Calculated properties

| compound | system | theory | remark | Bader charge of the reacting N atom at the transition state [e] | Bader charge of the reacting H atom at the transition state [e] | Bader charge of the reacting Mo atom at the transition state [e] | Bader charge of the reacting Cl atom at the transition state [e] |
|---|---|---|---|---|---|---|---|
| amorphous Si3N4 with 4.3×10¹⁴ cm⁻² NH2 and 4.3×10¹⁴ cm⁻² NH | reaction N-H* + MoO2Cl2 → N-MoO2Cl* + HCl at a full inhibitor layer of CF3COOH (bound by CF3COOH + NH2* → C2O2F3* + NH3; 3.4 per nm²), less one molecule per cell,, 1.16 nm² cell | r2SCAN+rVV10 | one patch of a glass that a learned potential made; the slab has a lower form | -1.64 | 0.41 | 2.53 | -0.51 |